Computed values

cubic platinum dialuminide (PtAl2) (space group Fm-3m, no. 225), oxygen trapped by the platinum vacancy, oxygen with 3 Al in its first coordination shell; r2SCAN+rVV10 on rescaled r2SCAN geometries (remark: not checked against measurements; the lowest interstitial has a host atom off its site, which may take a high barrier to reach; in the undisturbed crystal it would dissolve less, bind to vacancies more strongly and perhaps move faster); vacancy trapping energy of interstitial oxygen neglecting zero-point energy (positive when trapping is favorable) 1.75 eV; E_b(O–vacancy) for interstitial O (positive = bound, incl. r²SCAN ZPE) 1.76 eV
cubic vanadium carbide (VC) (space group Fm-3m, no. 225), oxygen trapped by the carbon vacancy, oxygen with 6 V in its first coordination shell; RPBE on rescaled r2SCAN geometries (remark: not checked against measurements; run without spin, though r2SCAN would give the crystal moments); vacancy trapping energy of interstitial oxygen neglecting zero-point energy (positive when trapping is favorable) 2.57 eV; E_b(O–vacancy) for interstitial O (positive = bound, incl. r²SCAN ZPE) 2.57 eV